Simulation summary

PtSn₄ in Ccce, (110) face, 5.6 Å film
functional: DFT-PBEsol
DOS near E_F (about ±0.2 eV): 0.420 states/eV per atom

SnC in P3m1
functional: DFT (LDA)
DOS near E_F (about ±0.2 eV): 0.091 states/eV per atom

CoPt₂Cu in Pmmm, (110) face, 8.6 Å film
functional: DFT-PBEsol
DOS near E_F (about ±0.2 eV): 1.028 states/eV per atom
highest spin magnetic moment among all atomic sites: 2.017 μ_B

L10 NiFe, (110) face, 3.6 Å film
functional: DFT-PBE
DOS near E_F (about ±0.2 eV): 1.030 states/eV per atom
spin polarisation near the Fermi level: -69.44 %
highest spin magnetic moment among all atomic sites: 2.905 μ_B

V₂MnFe in P4/mmm, (110) face, 8.0 Å film
functional: optB88-vdW
remark: doubtful
DOS near E_F (about ±0.2 eV): 0.859 states/eV per atom

NbVC in P2₁/m, (010) face, 6.0 Å film
functional: DFT-PBEsol
DOS near E_F (about ±0.2 eV): 0.969 states/eV per atom

L12 MnPt₃, (111) face, 11.3 Å film
functional: DFT-PBE
DOS near E_F (about ±0.2 eV): 0.912 states/eV per atom
spin polarisation near the Fermi level: 7.38 %
highest spin magnetic moment among all atomic sites: 4.022 μ_B

CoNiSi₄ in P4/mmm
functional: rVV10
DOS near E_F (about ±0.2 eV): 0.189 states/eV per atom

Mo₂As₂O in R-3m, (0001) face, 12.6 Å film
functional: DFT-r2SCAN
DOS near E_F (about ±0.2 eV): 0.836 states/eV per atom

sudburyite (PdSb) in P63/mmc, (11-20) surface, 4.1 Å film
functional: revPBE
remark: doubtful
DOS near E_F (about ±0.2 eV): 0.501 states/eV per atom

Si₂CGe in R3m, (11-20) face, 10.0 Å film
functional: vdW-DF-cx
remark: doubtful
DOS near E_F (about ±0.2 eV): 0.331 states/eV per atom

CoAl₆, (100) film, about 9 Å thick ({310} on the underlying cubic axes), with Ru for the outermost Al
functional: revPBE
remark: doubtful
DOS near E_F (about ±0.2 eV): 0.473 states/eV per atom

PtNiGe₂ in Pmc2₁
functional: DFT-PBE
DOS near E_F (about ±0.2 eV): 0.283 states/eV per atom

HfTa₂Ge₆ in C222
functional: r2SCAN+rVV10
DOS near E_F (about ±0.2 eV): 0.235 states/eV per atom

In₂GaS₄ in P3m1, sheet, 2 layers
functional: PBE+D3(BJ)
DOS near E_F (about ±0.2 eV): 0.423 states/eV per atom

CoCu in P6₃/mmc
functional: DFT-PBEsol
DOS near E_F (about ±0.2 eV): 0.993 states/eV per atom
avg. Fermi velocity v_F: 3.145 10⁵ m/s
spin polarisation near the Fermi level: -66.49 %
highest spin magnetic moment among all atomic sites: 1.612 μ_B
polycrystalline shear modulus in the Voigt-Reuss-Hill approximation: 74.96 GPa
E_Hill: 199.6 GPa